{"compound": "La₃Co₂Al₃ (010) surface", "space_group": "Cmcm", "method": "r²SCAN", "E_vac − E_F [eV]": 2.36}
{"compound": "PdZn₃ (111) surface", "space_group": "I4/mmm", "method": "r²SCAN", "E_vac − E_F [eV]": 4.53}
{"compound": "bct elemental tin (001) surface", "space_group": "I4/mmm", "method": "r²SCAN", "E_vac − E_F [eV]": 4.10, "experimental value": "Sn (phase not stated): work function 4.4 eV (value at 0 K)"}
{"compound": "Rh₃SnB (110) surface", "space_group": "Pm-3m", "method": "r²SCAN", "E_vac − E_F [eV]": 4.06}